First-principles data

Sc3S4 (space group Cmmm), Hf substituting for Sc (site 2 of 2), 1 in 12 by r2SCAN → substitution energy 1.31 eV